Calculations on BaSr$_{3}$Ag$_{4}$Se$_{6}$ (Cm) with r2SCAN+D3(BJ)-ATM (remark: doubtful: it includes the strain energy of another functional's geometry) yield an energy of mixing from Ba2Ag2Se3 and Sr2Ag2Se3 in the C2/m structure of -7.140 meV/atom.